According to HISS, N2VZr [Pmma] has a net spin moment of 0.29 μB per atom.
At the HISS level, Ni2PdRu [P4/mmm] (lattice fixed to that of MnPdNi2) shows a net spin moment of 1.28 μB per atom.
According to PBEsol, FeIr3 [P4/mmm] (+2.4% biaxial strain parallel to (110)) has a net spin moment of 0.00 μB per atom.
At the HSE06 level, FeMn2Ni9 [P-3m1] shows a net spin moment of 1.44 μB per atom.